(11-20)-oriented CoNi surface [P-6m2], film thickness 3.7 Å
functional: PET-OMat-S (machine-learned potential)
surface energy: 2.49 J/m²

TiV3N2 [Imma]
functional: PET-OMAD-S (machine-learned potential)
remark: doubtful: the cell and its end members may not have kept one structure
energy of mixing from Ti2N and V2N in the P42/mnm structure: 17.37 meV/atom

ZnIn2GeN4 [I-42m]
functional: DFT (LDA)
remark: doubtful: it includes the strain energy of another functional's geometry
energy of formation: -0.34 eV per atom

Ti6Co5 [Cmmm]
functional: SG4
density of states within about 0.4 eV of the Fermi level: 1.166 states/eV per atom

NaCaLuH6 [P-6], neutral Na_Ca defect, 54-atom simulation cell
functional: DFT-r2SCAN
calculated widest gap near the Fermi level: 3.679 eV
calculated gap between filled and empty levels: 0.000 eV

CsFeS2O8 [P-3], neutral V_O defect (2-fold site), 36-atom simulation cell
functional: r2SCAN+rVV10
remark: not the ground state
net spin moment of the cell: 15 μB
largest spin moment on one atom: 4.069 μB

Sc5Sn2Sb [I4/mcm], neutral V_Sc defect (11-fold site), 32 atoms per supercell, pure elements as reference
functional: DFT-HSE06
remark: doubtful: it includes the strain energy of another functional's geometry
defect formation energy: 1.50 eV

(110)-oriented Li2O surface [Fm-3m], film thickness 14.6 Å
functional: DFT-PBEsol
electron affinity: 1.37 eV